With r2SCAN meta-GGA, we obtain for the (021) surface of Fe3Ni [Cmmm] a workfunction of 4.37 eV.
Calculations on the (102) surface of FeCo3Al2 [P4/mmm] with r2SCAN meta-GGA yield a workfunction of 4.42 eV.
With r2SCAN+rVV10, we obtain for a tetragonal Sc₅SiTe₄(001) slab [No. 87] a workfunction of 3.42 eV.
Calculations on the (111) surface of V3Re [Fm-3m] with r2SCAN meta-GGA yield a workfunction of 3.83 eV.
Calculations on the (211) surface of ScCo [Pm-3m] with r2SCAN meta-GGA yield a workfunction of 3.46 eV.
Calculations on a hexagonal intermetallic YGa₃(30-31) slab [No. 194] with r2SCAN meta-GGA yield a workfunction of 4.24 eV.
With r2SCAN meta-GGA, we obtain for a hexagonal vanadium chromium boride VCrB₄(11-24) slab [No. 191] a workfunction of 4.92 eV.
Calculations on an orthorhombic manganese nickel arsenide MnNiAs(111) slab [No. 62] with r2SCAN meta-GGA yield a workfunction of 4.49 eV.
Calculations on a tetragonal intermetallic Zr₅AlSn₂(321) slab [No. 140] with r2SCAN meta-GGA yield a workfunction of 3.83 eV.
Calculations on a hexagonal Rh₆Sn₃B₂Bi₂(0001) slab [No. 189] with r2SCAN meta-GGA yield a workfunction of 4.64 eV.
With r2SCAN meta-GGA, we obtain for a monoclinic hafnium titanium carbide Hf₂Ti₂C₃(001) slab [No. 12] a workfunction of 3.33 eV.
With r2SCAN meta-GGA, we obtain for a tetragonal yttrium cobalt boride YCo₂B₂(103) slab [No. 139] (no spin) a workfunction of 3.91 eV.
With r2SCAN meta-GGA, we obtain for the (102) surface of Fe2GeSi [P4/mmm] (no spin) a workfunction of 4.82 eV.
Experiment gives SrRuO3 (Pnma) a work function of 4.95 eV. With r2SCAN meta-GGA, we obtain for the (001) surface of SrRuO3 [Pnma] a workfunction of 4.32 eV.
With r2SCAN+rVV10, we obtain for an orthorhombic intermetallic Sc₃Zn₂Al(131) slab [No. 65] a workfunction of 3.95 eV.
Calculations on the (10-14) surface of ScFeCo2 [R-3m] with r2SCAN meta-GGA yield a workfunction of 3.49 eV.